wurtzite gallium mononitride in #186, missing Ga atom complexed with F on the N site (V$_\text{Ga}$–F$_\text{N}$), charge +2, spin 3/2, about Cs symmetry, nucleus: Ga with 4 N at 1.93 to 1.94 Å, 1.93 Å from the atom with the most spin, mean of 2 alike, the lower in isotropic coupling's size of 2 such; DD-PBE0 on HSE06 geometries (remark: a state with opposed spins is lower; the ground state is unsure); C$_{Q}$(⁶⁹Ga): 11.6 MHz; atomic spin population (Voronoi partitioning): -0.004 electrons